compound  space group  functional  remark  heat of formation [eV atom⁻¹]
GaAlIn2P2As2  P1, triclinic  rMS-RPBEl  doubtful: it includes the strain energy of another functional's geometry  -0.3
BaCaMg4Bi4  Cmme  HSE06  -  -0.6
SrFe2O4  Imma  PBEsol  -  -1.6
Hf2SnBaO6  Fm-3m, cubic  r2SCAN+rVV10  -  -3.2
Pt14MoV  Imm2, orthorhombic  PET-OMat-S (machine-learned potential)  -  -0.1
NiZn2Ga  P63/mmc  vdW-DF-cx  doubtful: it includes the strain energy of another functional's geometry  -0.3
PbPtMgLi  F-43m, cubic  LAK  -  -0.4
NaCaTlSi  F-43m  PET-OMat-S (machine-learned potential)  -  -0.1
RhNb  Pmma, orthorhombic  N12  -  -0.4
NiLiNaRbO2  I-4m2, tetragonal  r²SCAN  -  -1.2
Ni3Au4Mn2  C2/m, monoclinic  PBEsol  -  0.0
YGe2  P6/mmm, hexagonal  MS2  -  -0.6
BiAlCd2O6  R3, rhombohedral  LDA  doubtful: it includes the strain energy of another functional's geometry  -1.7
NbTlNa2O4  I-42m, tetragonal  MS-PBEl  -  -2.0
Zn2PtPd3Ca4  C2, monoclinic  PET-OMat-S (machine-learned potential)  -  -0.7
RhIrFe2Ti4  P4/mmm, tetragonal  N12  doubtful: it includes the strain energy of another functional's geometry  -0.6